DFT results

According to revPBE, orthorhombic As1 Ga3 In2 P4 (space group #44) has a hole effective mass (harmonic mean over directions) of 0.155 m_e.

At the PBE+D3(BJ) level, orthorhombic Bi1 F8 Ta1 (space group #65) (remark: doubtful) shows a hole effective mass (harmonic mean over directions) of 1.493 m_e.

According to PBE+D3(BJ), orthorhombic ordered Mg0.25Zn0.75O (space group #38) (-3.6% biaxial strain in the (010) plane) has a hole effective mass (harmonic mean over directions) of 0.675 m_e, an energy relative to the unstrained structure of 21.26 meV per atom and an average in-plane stress (tensile positive) of -7.675 GPa.

At the r2SCAN level, trigonal Cd1 Hg1 Mg1 Se3 (space group #156) (-1.6% biaxial strain in the (11-20) plane) shows a hole effective mass (harmonic mean over directions) of 0.196 m_e, an energy relative to the unstrained structure of 3.550 meV per atom and an average in-plane stress (tensile positive) of -1.188 GPa.

According to PBE, an atomically thin sheet of ordered HfSe1.5S0.5 (-0.8% uniaxial strain along a shortest lattice vector) has a hole effective mass (harmonic mean over directions) of 0.187 m_e, an energy relative to the unstrained structure of 0.623 meV per atom and a σ2D (uniaxial, tensile positive) of -0.580 N/m.

According to PBE, orthorhombic S9 Ta2 Te2 (space group #43) has a hole effective mass (harmonic mean over directions) of 1.052 m_e.

According to PBEsol, pyrochlore lutetium dititanate has a hole effective mass (harmonic mean over directions) of 1.151 m_e.

According to r2SCAN, rhombohedral Cl1 F3 Pb2 (space group #160) (remark: doubtful) has a hole effective mass (harmonic mean over directions) of 3.878 m_e.

According to r²SCAN+rVV10, AlGaAsP (space group Pmm2) (+2.4% biaxial strain in the (010) plane) has a hole effective mass (harmonic mean over directions) of 0.241 m_e, an energy relative to the unstrained structure of 13.47 meV per atom and an average in-plane stress (tensile positive) of 4.089 GPa.

At the RPBE level, orthorhombic Hf1 O5 W1 (space group #31) (-1.5% uniaxial strain along [100], other dimensions held) (remark: doubtful) shows a hole effective mass (harmonic mean over directions) of 1.566 m_e.

According to mBJ, ScPb2TaO6 (space group Pmm2) (-3% uniaxial strain along [100]) (remark: doubtful) has a hole effective mass (harmonic mean over directions) of 0.625 m_e.

According to r2SCAN, tetragonal Al2 Ba1 O6 Sn1 (space group #121) has a hole effective mass (harmonic mean over directions) of 1.149 m_e.

According to GFN1-xTB (tight binding), rhombohedral ordered Ge0.125Si0.875 (space group #160) has a hole effective mass (harmonic mean over directions) of 0.284 m_e.

At the LAK level, Mg3Zn2O5 (space group R-3m) (at 8 GPa) shows a hole effective mass (harmonic mean over directions) of 1.259 m_e.

According to AM05+U, β-zinc pyrovanadate (+1% biaxial strain in the (010) plane) (remark: doubtful) has a hole effective mass (harmonic mean over directions) of 1.516 m_e.

At the PBE level, rhombohedral La1 O6 Sc2 Y1 (space group #155) shows a hole effective mass (harmonic mean over directions) of 0.828 m_e.

At the PBE level, Pb2HfZrO6 (space group P4/mmm) (remark: doubtful) shows a hole effective mass (harmonic mean over directions) of 1.651 m_e.

At the LDA level, monoclinic Hf2 N4 Si1 (space group #6) (remark: doubtful) shows a hole effective mass (harmonic mean over directions) of 1.952 m_e.

According to PBEsol, rock-salt RbI (space group Fm-3m) (at 3 GPa) has a hole effective mass (harmonic mean over directions) of 0.804 m_e.

According to WC, double perovskite barium zinc tungstate (+2.4% uniaxial strain along [110], other dimensions held) has a hole effective mass (harmonic mean over directions) of 1.562 m_e, an energy relative to the unstrained structure of 5.301 meV per atom and a σ_uniaxial (tensile > 0) of 5.259 GPa.

At the r2SCAN level, tetragonal Hf1 O6 Sr2 Zr1 (space group #83) (on the lattice of Sr2HfTiO6) shows a hole effective mass (harmonic mean over directions) of 1.236 m_e.

According to LDA+U, HfTiO4 (space group Pc) (on the lattice of HfZrO4) has a hole effective mass (harmonic mean over directions) of 2.030 m_e.

At the LDA level, orthorhombic ordered Sn0.25Si0.75O2 (space group #42) (at 1 GPa) (remark: doubtful) shows a hole effective mass (harmonic mean over directions) of 1.971 m_e.

According to PBE, monoclinic La1 Lu1 Se3 (space group #11) has a hole effective mass (harmonic mean over directions) of 0.651 m_e.

At the PBEsol level, orthorhombic In1 O6 Pb2 V1 (space group #38) shows a hole effective mass (harmonic mean over directions) of 0.529 m_e.

At the SCAN level, monoclinic Ge1 O6 Si1 Zr1 (space group #3) (remark: doubtful) shows a hole effective mass (harmonic mean over directions) of 2.628 m_e.

According to r²SCAN+rVV10, monoclinic Al2 Ga1 In1 N8 Sc4 (space group #10) (+2% uniaxial strain along [010]) has a hole effective mass (harmonic mean over directions) of 0.336 m_e.

According to GLLB-SC, monoclinic Nb1 O5 Ta1 (space group #6) (-1.5% uniaxial strain along [100]) (remark: doubtful) has a hole effective mass (harmonic mean over directions) of 2.547 m_e.

According to GLLB-SC, trigonal ordered MoS1.5Se0.5 (space group #156) has a hole effective mass (harmonic mean over directions) of 0.793 m_e.

At the LDA level, tetragonal Hf2 O8 Si1 Sn1 (space group #119) shows a hole effective mass (harmonic mean over directions) of 3.211 m_e.

At the r²SCAN+rVV10 level, CsKY2Cd2N4 (space group I-42m) shows a hole effective mass (harmonic mean over directions) of 1.772 m_e.

According to r2SCAN, orthorhombic O2 Pb1 Sn1 (space group #36) (+4.5% biaxial strain in the (001) plane) (remark: doubtful) has a hole effective mass (harmonic mean over directions) of 1.961 m_e.